Relaxed structures from a DFT study of Ar on Ta's site at the 1/2⟨111⟩ edge dislocation in Ta (Im-3m)

They can include metastable forms and reference structures, such as a clean host or a free molecule. Learned potentials proposed many of the starting structures, and made any amorphous part.

The defect in the dipole's cell (ArTa413), relaxed in PBEsol with the first 229 atoms held:
414
Lattice="32.7401 0 0 0.522 27.8847 -2.6796 0 0 8.0389" pbc="T T T"
Ta 25.494 17.116 -1.394
Ta 26.711 21.93 -1.378
Ta 26.803 26.438 -1.357
Ta 23.833 26.528 -1.364
Ta 3.021 26.77 -1.357
Ta 28.187 17.083 -1.33
Ta 30.885 17.22 -1.304
Ta 0.838 17.426 -1.303
Ta 29.965 21.97 -1.281
Ta 33.022 22.151 -1.322
Ta 29.767 26.477 -1.339
Ta 32.755 26.607 -1.344
Ta 24.707 19.549 -0.19
Ta 6.184 5.792 -0.051
Ta 9.29 5.956 -0.074
Ta 5.526 10.532 -0.064
Ta 27.271 0.84 -0.009
Ta 24.329 0.877 -0.025
Ta 30.217 0.892 0.003
Ta 0.45 1.016 0.001
Ta 21.366 0.99 -0.026
Ta 3.452 1.175 -0.011
Ta 24.4 5.441 -0.013
Ta 27.278 5.415 -0.011
Ta 30.16 5.448 -0.01
Ta 0.31 5.53 -0.017
Ta 21.514 5.519 -0.007
Ta 3.221 5.647 -0.031
Ta 18.609 5.633 0.006
Ta 15.654 5.775 0.022
Ta 24.496 10.09 -0.008
Ta 27.282 10.057 -0.012
Ta 30.071 10.093 -0.016
Ta 21.73 10.191 0.004
Ta 32.836 10.195 -0.029
Ta 2.827 10.346 -0.049
Ta 18.999 10.337 0.022
Ta 27.287 14.749 -0.013
Ta 24.538 14.805 -0.042
Ta 30.036 14.803 0.017
Ta 32.749 14.962 0.012
Ta 2.711 15.147 0.001
Ta 27.296 19.495 -0.019
Ta 25.784 24.198 -0.024
Ta 28.8 24.193 -0.001
Ta 31.823 24.31 0.005
Ta 2.1 24.481 -0.013
Ta 12.561 5.95 0.053
Ta 32.509 19.768 0.077
Ta 29.882 19.544 0.167
Ta 7.46 8.271 1.176
Ta 10.058 8.4 1.231
Ta 26.304 3.124 1.326
Ta 29.222 3.143 1.336
Ta 23.382 3.18 1.318
Ta 32.152 3.226 1.341
Ta 20.44 3.291 1.316
Ta 2.375 3.358 1.334
Ta 17.459 3.445 1.331
Ta 5.379 3.523 1.317
Ta 8.407 3.675 1.308
Ta 26.337 7.727 1.329
Ta 29.168 7.74 1.324
Ta 23.509 7.775 1.338
Ta 31.992 7.807 1.313
Ta 2.052 7.918 1.29
Ta 4.8 8.064 1.252
Ta 26.363 12.407 1.323
Ta 29.122 12.422 1.332
Ta 23.611 12.481 1.321
Ta 31.87 12.525 1.331
Ta 1.853 12.686 1.319
Ta 4.556 12.866 1.307
Ta 26.391 17.084 1.301
Ta 24.613 21.978 1.26
Ta 27.791 26.436 1.332
Ta 24.826 26.488 1.315
Ta 30.761 26.514 1.341
Ta 1.018 26.662 1.331
Ta 20.7 7.869 1.353
Ta 17.931 8 1.388
Ta 15.235 8.176 1.435
Ta 29.084 17.113 1.366
Ta 31.781 17.29 1.379
Ta 1.737 17.488 1.371
Ta 27.856 21.93 1.352
Ta 31.011 22.037 1.38
Ta 1.268 22.199 1.351
Ta 12.629 8.385 1.503
Ta 25.575 19.501 2.494
Ta 4.202 5.692 2.644
Ta 7.202 5.856 2.614
Ta 10.363 5.958 2.646
Ta 1.011 10.242 2.645
Ta 3.728 10.404 2.624
Ta 6.424 10.602 2.617
Ta 25.45 14.774 2.645
Ta 28.251 0.848 2.677
Ta 22.357 0.944 2.652
Ta 25.311 0.855 2.658
Ta 31.204 0.927 2.684
Ta 1.449 1.067 2.677
Ta 4.454 1.229 2.664
Ta 25.359 5.426 2.667
Ta 28.238 5.42 2.67
Ta 22.477 5.488 2.669
Ta 31.122 5.47 2.668
Ta 1.277 5.566 2.659
Ta 19.581 5.592 2.681
Ta 16.645 5.724 2.694
Ta 13.601 5.907 2.734
Ta 25.423 10.071 2.669
Ta 28.213 10.061 2.667
Ta 30.996 10.12 2.661
Ta 22.649 10.151 2.679
Ta 19.905 10.285 2.695
Ta 28.207 14.755 2.678
Ta 30.944 14.846 2.698
Ta 0.909 15.026 2.688
Ta 0.666 19.828 2.743
Ta 26.79 24.183 2.664
Ta 29.805 24.215 2.688
Ta 32.833 24.369 2.678
Ta 28.145 19.488 2.77
Ta 30.743 19.623 2.818
Ta 8.321 8.349 3.827
Ta 5.696 8.124 3.917
Ta 25.653 21.937 3.944
Ta 27.276 3.122 4.009
Ta 21.424 3.248 3.995
Ta 24.357 3.154 4
Ta 30.196 3.165 4.017
Ta 0.395 3.265 4.02
Ta 3.371 3.411 4.008
Ta 18.457 3.39 4.005
Ta 6.389 3.582 3.99
Ta 9.412 3.696 3.997
Ta 27.281 7.724 4.008
Ta 0.189 7.84 3.988
Ta 21.633 7.833 4.026
Ta 24.45 7.754 4.015
Ta 30.111 7.757 4.001
Ta 2.975 7.963 3.957
Ta 10.906 8.393 4.021
Ta 24.526 12.447 4
Ta 27.283 12.402 4.006
Ta 30.04 12.447 4.013
Ta 21.789 12.573 4.006
Ta 32.78 12.575 4.008
Ta 2.755 12.745 3.994
Ta 27.288 17.072 4.005
Ta 24.593 17.164 3.961
Ta 32.027 22.1 4.046
Ta 28.777 26.449 4.018
Ta 25.816 26.456 3.996
Ta 22.84 26.574 3.997
Ta 31.755 26.557 4.019
Ta 2.019 26.716 4.007
Ta 18.849 7.953 4.055
Ta 16.126 8.109 4.093
Ta 29.986 17.161 4.052
Ta 32.679 17.36 4.059
Ta 28.924 21.933 4.071
Ta 13.497 8.335 4.184
Ta 26.445 19.487 5.234
Ta 26.291 0.843 5.343
Ta 23.344 0.906 5.332
Ta 20.37 1.039 5.337
Ta 26.318 5.417 5.347
Ta 29.198 5.43 5.35
Ta 23.439 5.462 5.347
Ta 32.085 5.498 5.346
Ta 2.246 5.605 5.333
Ta 5.189 5.74 5.317
Ta 8.249 5.922 5.276
Ta 26.352 10.06 5.348
Ta 29.143 10.073 5.346
Ta 31.918 10.155 5.336
Ta 1.921 10.292 5.318
Ta 4.627 10.466 5.299
Ta 7.32 10.672 5.3
Ta 23.631 14.848 5.316
Ta 26.367 14.756 5.335
Ta 24.78 24.224 5.327
Ta 29.233 0.866 5.36
Ta 32.195 0.968 5.363
Ta 2.45 1.121 5.352
Ta 20.549 5.554 5.356
Ta 17.63 5.677 5.368
Ta 14.644 5.837 5.394
Ta 11.507 5.959 5.377
Ta 23.571 10.117 5.355
Ta 20.815 10.236 5.369
Ta 29.124 14.773 5.369
Ta 31.848 14.901 5.376
Ta 1.809 15.088 5.364
Ta 1.574 19.88 5.41
Ta 27.793 24.181 5.35
Ta 30.811 24.254 5.37
Ta 1.099 24.425 5.352
Ta 29.014 19.499 5.517
Ta 31.619 19.701 5.46
Ta 9.189 8.391 6.52
Ta 3.892 8.011 6.624
Ta 6.586 8.191 6.572
Ta 25.331 3.135 6.682
Ta 28.249 3.129 6.692
Ta 22.405 3.211 6.675
Ta 31.172 3.193 6.699
Ta 1.382 3.31 6.697
Ta 19.451 3.338 6.679
Ta 4.373 3.466 6.682
Ta 16.456 3.501 6.696
Ta 7.401 3.637 6.664
Ta 25.393 7.737 6.691
Ta 28.225 7.728 6.686
Ta 22.569 7.802 6.701
Ta 31.052 7.78 6.677
Ta 1.123 7.877 6.66
Ta 19.771 7.909 6.722
Ta 25.444 12.422 6.681
Ta 28.203 12.407 6.689
Ta 22.698 12.524 6.682
Ta 30.956 12.482 6.692
Ta 0.948 12.629 6.683
Ta 3.656 12.804 6.67
Ta 17.023 8.051 6.76
Ta 14.357 8.252 6.83
Ta 11.758 8.401 6.805
Ta 22.805 17.296 -1.403
Ta 20.112 17.482 -1.393
Ta 17.403 17.643 -1.38
Ta 11.859 17.834 -1.363
Ta 23.568 22.047 -1.4
Ta 20.573 22.21 -1.375
Ta 17.667 22.33 -1.367
Ta 9.01 22.454 -1.351
Ta 20.843 26.683 -1.353
Ta 6.01 26.924 -1.368
Ta 8.971 27.028 -1.373
Ta 11.919 27.051 -1.358
Ta 3.545 17.598 -1.321
Ta 6.291 17.737 -1.336
Ta 14.668 17.699 -1.33
Ta 9.081 17.816 -1.347
Ta 3.222 22.284 -1.337
Ta 6.124 22.394 -1.346
Ta 11.818 22.528 -1.32
Ta 14.825 22.486 -1.323
Ta 17.848 26.851 -1.339
Ta 14.869 26.987 -1.341
Ta 8.218 10.729 -0.056
Ta 22.079 19.775 -0.1
Ta 19.354 19.927 -0.063
Ta 16.567 20.035 -0.051
Ta 18.372 1.147 -0.015
Ta 6.456 1.333 -0.025
Ta 15.371 1.314 -0.001
Ta 9.434 1.443 -0.026
Ta 12.395 1.436 -0.002
Ta 16.301 10.517 0.039
Ta 13.611 10.717 0.035
Ta 10.916 10.816 -0.007
Ta 21.826 14.964 -0.039
Ta 19.129 15.14 -0.024
Ta 5.422 15.316 -0.011
Ta 16.417 15.298 -0.006
Ta 8.163 15.442 -0.018
Ta 13.668 15.428 0.004
Ta 10.92 15.484 -0.01
Ta 2.49 19.927 0.038
Ta 5.279 20.051 0.011
Ta 8.087 20.127 -0.003
Ta 10.878 20.149 0.047
Ta 22.763 24.322 -0.027
Ta 19.757 24.497 -0.01
Ta 5.07 24.627 -0.024
Ta 16.793 24.641 -0.002
Ta 8.003 24.728 -0.022
Ta 13.852 24.745 -0.01
Ta 10.916 24.791 -0.007
Ta 13.746 20.083 0.051
Ta 14.438 3.621 1.349
Ta 11.422 3.706 1.331
Ta 20.884 12.624 1.33
Ta 18.178 12.797 1.345
Ta 7.262 13.046 1.3
Ta 9.999 13.13 1.315
Ta 23.698 17.225 1.279
Ta 21.01 17.426 1.28
Ta 18.306 17.591 1.295
Ta 15.556 17.714 1.326
Ta 7.21 17.766 1.341
Ta 9.991 17.811 1.33
Ta 12.779 17.815 1.341
Ta 21.564 22.161 1.299
Ta 4.192 22.324 1.337
Ta 18.628 22.293 1.307
Ta 7.083 22.42 1.333
Ta 12.84 22.447 1.325
Ta 15.734 22.405 1.322
Ta 9.962 22.474 1.322
Ta 21.842 26.626 1.321
Ta 4.021 26.825 1.319
Ta 18.844 26.793 1.334
Ta 15.858 26.948 1.341
Ta 7.003 26.965 1.313
Ta 9.954 27.045 1.316
Ta 12.899 27.033 1.333
Ta 15.478 12.976 1.361
Ta 12.754 13.111 1.352
Ta 4.456 17.65 1.352
Ta 9.121 10.775 2.63
Ta 22.73 14.901 2.638
Ta 20.032 15.084 2.65
Ta 22.972 19.71 2.559
Ta 20.276 19.884 2.6
Ta 17.518 20.007 2.634
Ta 14.73 20.09 2.619
Ta 23.776 24.265 2.647
Ta 19.373 1.095 2.662
Ta 16.374 1.263 2.674
Ta 7.448 1.379 2.655
Ta 13.387 1.401 2.678
Ta 10.42 1.455 2.662
Ta 17.2 10.454 2.714
Ta 14.509 10.658 2.716
Ta 11.814 10.801 2.697
Ta 3.613 15.206 2.678
Ta 17.326 15.255 2.668
Ta 6.333 15.364 2.667
Ta 14.595 15.395 2.681
Ta 9.076 15.455 2.661
Ta 11.847 15.474 2.674
Ta 3.415 19.971 2.707
Ta 6.216 20.081 2.69
Ta 9.045 20.141 2.696
Ta 11.867 20.141 2.688
Ta 20.755 24.44 2.664
Ta 3.095 24.531 2.663
Ta 17.774 24.595 2.676
Ta 6.051 24.667 2.654
Ta 8.972 24.749 2.655
Ta 14.837 24.732 2.657
Ta 11.91 24.77 2.66
Ta 13.816 22.51 3.921
Ta 15.448 3.562 4.023
Ta 12.428 3.69 4.019
Ta 19.079 12.738 4.021
Ta 5.454 12.929 3.984
Ta 16.379 12.918 4.037
Ta 8.167 13.082 3.981
Ta 10.916 13.135 4.009
Ta 13.664 13.08 4.041
Ta 21.907 17.362 3.956
Ta 2.636 17.546 4.045
Ta 19.212 17.542 3.968
Ta 5.368 17.691 4.027
Ta 16.469 17.683 3.988
Ta 8.128 17.796 4.021
Ta 10.887 17.786 3.993
Ta 13.69 17.794 4.018
Ta 22.556 22.111 3.971
Ta 2.247 22.242 4.027
Ta 19.598 22.252 3.982
Ta 5.159 22.361 4.014
Ta 8.036 22.435 4.01
Ta 16.694 22.361 3.988
Ta 10.875 22.515 3.974
Ta 19.844 26.736 4.011
Ta 5.016 26.877 3.995
Ta 16.85 26.898 4.027
Ta 7.987 27.003 3.991
Ta 13.878 27.015 4.022
Ta 10.933 27.053 4
Ta 23.848 19.633 5.202
Ta 17.374 1.204 5.348
Ta 5.455 1.285 5.338
Ta 8.443 1.417 5.332
Ta 10.019 10.806 5.327
Ta 20.929 15.023 5.325
Ta 18.229 15.198 5.341
Ta 15.507 15.343 5.349
Ta 7.25 15.409 5.344
Ta 21.185 19.833 5.272
Ta 15.703 20.034 5.306
Ta 18.454 19.967 5.305
Ta 21.755 24.384 5.337
Ta 4.087 24.58 5.339
Ta 7.033 24.7 5.335
Ta 9.954 24.77 5.349
Ta 12.873 24.754 5.345
Ta 14.379 1.359 5.359
Ta 11.407 1.452 5.352
Ta 18.097 10.393 5.388
Ta 15.404 10.587 5.398
Ta 12.711 10.767 5.39
Ta 4.517 15.262 5.353
Ta 10.004 15.473 5.353
Ta 12.762 15.474 5.358
Ta 4.348 20.011 5.377
Ta 7.162 20.107 5.361
Ta 9.997 20.145 5.352
Ta 18.76 24.547 5.352
Ta 15.81 24.685 5.352
Ar 13.17 20.629 5.575
Ta 10.419 3.709 6.683
Ta 13.432 3.664 6.706
Ta 19.981 12.679 6.695
Ta 17.279 12.851 6.71
Ta 6.356 12.992 6.66
Ta 14.575 13.03 6.722
Ta 9.081 13.115 6.664
Ta 11.838 13.133 6.699

The defect in the perfect supercell (ArTa215), relaxed in PBEsol with the first 31 atoms held:
216
Lattice="22.7373 0 0 11.3687 20.8855 4.0194 0 0 8.0389" pbc="T T T"
Ta 14.211 0 0
Ta 12.316 13.924 2.68
Ta 15.158 13.924 2.68
Ta 18 13.924 2.68
Ta 14.211 2.321 4.019
Ta 14.211 11.603 4.019
Ta 22.737 16.244 4.019
Ta 28.422 16.244 4.019
Ta 13.263 0 5.359
Ta 13.263 9.283 5.359
Ta 10.421 13.924 5.359
Ta 13.263 13.924 5.359
Ta 16.106 13.924 5.359
Ta 24.632 18.565 5.359
Ta 27.474 18.565 5.359
Ta 12.316 11.603 6.699
Ta 15.158 11.603 6.699
Ta 20.843 16.244 6.699
Ta 29.369 16.244 6.699
Ta 14.211 9.283 8.039
Ta 11.369 13.924 8.039
Ta 14.211 13.924 8.039
Ta 17.053 13.924 8.039
Ta 22.737 18.565 8.039
Ta 25.58 18.565 8.039
Ta 13.263 11.603 9.379
Ta 21.79 16.244 9.379
Ta 27.474 16.244 9.379
Ta 30.316 16.244 9.379
Ta 23.685 18.565 10.719
Ta 26.527 18.565 10.719
Ta 8.527 -0.001 -0.001
Ta 1.916 2.311 1.334
Ta 7.589 2.321 1.333
Ta 10.422 2.317 1.336
Ta 13.265 2.322 1.338
Ta 16.103 2.32 1.341
Ta 18.943 2.316 1.345
Ta 21.794 2.312 1.343
Ta 13.268 6.961 1.339
Ta 16.106 6.963 1.34
Ta 18.949 6.965 1.344
Ta 4.776 2.276 1.357
Ta 4.793 6.998 1.369
Ta 21.794 6.96 1.353
Ta 24.633 7.021 1.421
Ta 9.478 -0.002 2.679
Ta 12.315 0 2.678
Ta 15.155 -0.001 2.68
Ta 17.994 -0.001 2.68
Ta 3.795 4.622 2.664
Ta 6.628 4.636 2.656
Ta 9.475 4.639 2.674
Ta 12.316 4.641 2.676
Ta 15.155 4.642 2.679
Ta 17.999 4.642 2.684
Ta 20.83 4.636 2.686
Ta 23.652 4.623 2.717
Ta 6.646 9.285 2.683
Ta 9.48 9.285 2.68
Ta 12.316 9.282 2.679
Ta 15.157 9.283 2.68
Ta 17.996 9.286 2.679
Ta 20.837 9.284 2.681
Ta 23.677 9.303 2.697
Ta 26.524 9.288 2.687
Ta 9.474 13.923 2.68
Ta 20.843 13.924 2.68
Ta 23.685 13.925 2.682
Ta 26.526 13.926 2.68
Ta 29.369 13.925 2.68
Ta 2.846 2.323 4.007
Ta 5.689 2.309 4.021
Ta 8.526 2.317 4.016
Ta 11.367 2.322 4.017
Ta 17.05 2.319 4.02
Ta 19.89 2.314 4.024
Ta 22.736 2.304 4.011
Ta 5.695 6.966 4.021
Ta 8.531 6.961 4.014
Ta 11.369 6.961 4.018
Ta 14.211 6.962 4.02
Ta 17.053 6.963 4.02
Ta 19.895 6.963 4.024
Ta 22.734 6.971 4.024
Ta 25.591 6.951 4.023
Ta 8.528 11.603 4.017
Ta 11.371 11.604 4.02
Ta 17.051 11.605 4.019
Ta 19.893 11.605 4.02
Ta 22.734 11.607 4.019
Ta 25.58 11.602 4.024
Ta 28.423 11.606 4.021
Ta 11.368 16.243 4.019
Ta 14.21 16.242 4.018
Ta 17.052 16.244 4.019
Ta 19.894 16.246 4.019
Ta 25.579 16.245 4.019
Ta 31.264 16.244 4.019
Ta 11.369 20.871 4.024
Ta 28.418 20.883 4.02
Ta 31.26 20.88 4.018
Ta 4.785 4.631 5.304
Ta 24.638 4.596 5.288
Ta 4.739 0 5.36
Ta 10.424 -0.001 5.358
Ta 16.105 -0.001 5.36
Ta 7.589 4.637 5.358
Ta 10.421 4.641 5.356
Ta 13.266 4.641 5.358
Ta 16.106 4.642 5.359
Ta 18.95 4.64 5.36
Ta 21.794 4.627 5.376
Ta 7.59 9.285 5.359
Ta 10.426 9.284 5.359
Ta 16.107 9.282 5.36
Ta 18.944 9.287 5.358
Ta 21.784 9.286 5.359
Ta 24.635 9.291 5.363
Ta 27.491 9.304 5.353
Ta 7.581 13.925 5.359
Ta 18.948 13.923 5.359
Ta 21.791 13.925 5.358
Ta 24.633 13.926 5.362
Ta 27.475 13.925 5.358
Ta 10.42 18.563 5.356
Ta 13.267 18.566 5.354
Ta 16.109 18.562 5.358
Ta 18.951 18.56 5.358
Ta 21.793 18.564 5.358
Ta 30.315 18.564 5.36
Ta 3.788 2.326 6.709
Ta 6.618 2.324 6.698
Ta 9.471 2.321 6.695
Ta 12.316 2.322 6.697
Ta 15.155 2.321 6.699
Ta 17.998 2.317 6.699
Ta 20.829 2.318 6.704
Ta 23.652 2.257 6.675
Ta 3.85 7.018 6.668
Ta 6.629 6.956 6.696
Ta 9.475 6.961 6.695
Ta 12.318 6.961 6.698
Ta 15.157 6.962 6.7
Ta 18.003 6.968 6.699
Ta 20.834 6.964 6.701
Ta 23.628 7.03 6.667
Ta 6.635 11.605 6.705
Ta 9.477 11.605 6.698
Ta 17.997 11.605 6.699
Ta 20.839 11.608 6.696
Ta 23.683 11.609 6.702
Ta 26.527 11.607 6.706
Ta 9.472 16.242 6.699
Ta 12.315 16.244 6.699
Ta 15.158 16.244 6.696
Ta 18.001 16.242 6.699
Ta 23.684 16.244 6.699
Ta 26.527 16.246 6.698
Ta 12.315 20.878 6.693
Ta 15.154 20.882 6.696
Ta 18.012 20.873 6.705
Ta 32.207 20.882 6.696
Ar 25.208 5.1 7.812
Ta 2.841 0.014 8.033
Ta 11.368 -0.001 8.036
Ta 5.678 4.622 8.035
Ta 8.523 4.638 8.037
Ta 11.367 4.64 8.036
Ta 14.211 4.642 8.037
Ta 17.053 4.641 8.04
Ta 19.87 4.636 8.043
Ta 5.691 9.29 8.032
Ta 8.532 9.285 8.039
Ta 11.371 9.282 8.037
Ta 17.053 9.284 8.04
Ta 19.893 9.284 8.038
Ta 22.734 9.294 8.043
Ta 25.586 9.284 8.044
Ta 8.526 13.923 8.04
Ta 19.896 13.921 8.038
Ta 22.739 13.926 8.04
Ta 25.578 13.929 8.041
Ta 28.421 13.925 8.04
Ta 11.369 18.561 8.035
Ta 14.213 18.565 8.035
Ta 17.053 18.562 8.04
Ta 19.894 18.565 8.035
Ta 28.42 18.563 8.039
Ta 31.265 18.564 8.04
Ta 22.655 4.6 8.063
Ta 7.594 6.955 9.374
Ta 10.424 6.963 9.376
Ta 7.585 11.607 9.379
Ta 10.425 11.604 9.377
Ta 16.104 11.605 9.377
Ta 18.946 11.604 9.379
Ta 21.789 11.604 9.372
Ta 24.635 11.605 9.378
Ta 27.479 11.608 9.381
Ta 10.421 16.241 9.377
Ta 13.265 16.243 9.379
Ta 16.107 16.244 9.377
Ta 18.95 16.242 9.377
Ta 24.631 16.246 9.379
Ta 13.273 20.876 9.371
Ta 18.949 20.883 9.38
Ta 30.312 20.881 9.378
Ta 33.153 20.872 9.374
Ta 12.315 18.56 10.716
Ta 15.157 18.567 10.718
Ta 18.001 18.563 10.722
Ta 20.843 18.566 10.717
Ta 29.367 18.564 10.719
Ta 32.209 18.558 10.717
Ta 17.051 20.879 12.052
